Simulation summary

formula & space group & functional & result \\
\hline
Hf$_{2}$Rh$_{3}$ & C2/m & r2SCAN meta-GGA & mean Bader charge (Hf) 1.69 e; mean Bader charge (Rh) -1.13 e \\
ZnInGaTe2Se2 & C2 & r2SCAN meta-GGA & r2SCAN gap without the coupling 1.35 eV \\
Cu$_{3}$VTe$_{2}$S$_{2}$ & Cmm2 & r2SCAN meta-GGA & elastic constant (C11) 98.5 GPa; elastic constant (C12) 23.7 GPa; elastic constant (C13) 23.7 GPa; elastic constant (C22) 69.9 GPa; elastic constant (C23) 19.7 GPa; elastic constant (C33) 73.2 GPa \\
FeBe12 & I4/mmm & r2SCAN meta-GGA & electrons per atom (filled shells, Fe 3d) 6.7; band centre from the Fermi level (filled shells, Fe 3d) -2.49 eV \\